compound	space group	case	method	result
LaAg2Al2	P4/nmm	-	PET-MAD-S 1.6 (machine-learned potential)	E_f -0.4 eV/atom
GaAl5P6	R3	V_Ga×, 48-atom cell	mBJ	calculated width of the largest electronic gap close to E_F 1.558 eV; calculated E_LUMO − E_HOMO 0.882 eV
Au3Cu	Pm-3m	Sc_Au, 1 in 24	HSE06 hybrid DFT	density of states within about 0.4 eV of the Fermi energy 0.266 states/eV per atom
Zr5In3	Fmmm	(110) surface, 12.7 Å film	DFT (PBEsol)	density of states within about 0.2 eV of the Fermi energy 1.164 states/eV per atom